DFT results

crystal, case, method, remark, participation of the named motion in the band [%]
a-SiO2 (4.1 OH/nm²), "band of the bend of OH bonded to Si (the higher in wavenumber of 2 such; one mode per cell) at the reacting site before the step O-H* + HfCl4 → O-HfCl3* + HCl, lateral cell size 1.5 nm²", r2SCAN+rVV10, "one small patch, and a learned potential made the glass", 68
(0001) surface of β-Si3N4 bearing 6.0 NH2 and 6.0 NH per square nanometer, "band of the wag of NH2 bonded to Hf and Si (mixed with the twist of NH2 bonded to Hf and Si; the 2nd highest in wavenumber of 4 such; one mode per cell) at the reacting site after the step N-H* + HfBr4 → N-HfBr3* + HBr, lateral cell size 1.5 nm²", r2SCAN+rVV10, the product may have lower forms, 50
"HfO2(-111) (monoclinic, hydroxylated, terminal OH 2.3/nm², bridging OH 2.3/nm²)", "band of the skeletal bend at C bonded to two C and N (mixed with the skeletal bend at CH bonded to two C; the 2nd highest in wavenumber of 3 such; one mode per cell) at the reacting site after the step OH* + aniline → NHPh* + H2O, lateral cell size 1.3 nm²", r2SCAN+rVV10, the product may have lower forms, 35
hydroxylated m-ZrO2(-111) with 4.5 bridging OH/nm², "band of the Hf-O stretch of O bonded to Hf and three Zr (mixed with the Zr-O stretch of O bonded to Hf and three Zr; Zr-O stretch of O bonded to Hf and Zr; one mode per cell) at the reacting site before the step O-H* + O-HfCl3* → (O)2HfCl2* + HCl (earlier: HfCl4 binds at O-H and loses Cl as HCl), lateral cell size 1.3 nm²", r2SCAN+rVV10, "less sure, as it couples to atoms that were held", 41
clean (2 × 1) Si(001) surface, "band of the scissor of GeH2 bonded to Ge (mixed with the scissor of GeH2 bonded to two Ge; one mode per cell) at the reacting site after the step Ge2H6(g) → Ge2H5* + H* (at neighbouring atoms of two dimers in one row (bare Si and bare Ge)), lateral cell size 2.4 nm²", r2SCAN+rVV10, the product may have lower forms, 69